DFT results

Compound  Space group  Theory  Result
Cs2Li2NpTe4  C2/m  r²SCAN+rVV10  hole band mass in a direction inclined at 9° to [100] 1.1 m_e; mh* along b 2.1 m_e; valence-band hole effective mass at an angle of 9° to the reciprocal axis c* 4.5 m_e
orthorhombic Nb₂Ni₃Ru₃  Pmmm  r²SCAN  Ni–Ni nearest-neighbor distance 2.61 angstrom; closest Nb–Ru contact distance 2.62 angstrom; closest Ni–Ru contact distance 2.63 angstrom